Sc6Pd2Ga3Sn [I4mm] / r²SCAN-L / electronic DOS in a window of about ±0.4 eV centered on the Fermi energy: 0.706 states/eV per atom
PbSnCd2Se4 [R3m], on the lattice of PbSnZn2Se4 / DFT (r2SCAN) / calculated band gap: 0.00 eV
Rb2HgSnSe4 [I-42m] / DFT (LDA) / formation energy per atom: -0.75 eV per atom
orthorhombic Hf₃VCo₂Ge₃ [Amm2, No. 38] / DFT-PBEsol / lowest optical-branch frequency at the BZ center (negative for an imaginary mode): 82.04 cm-1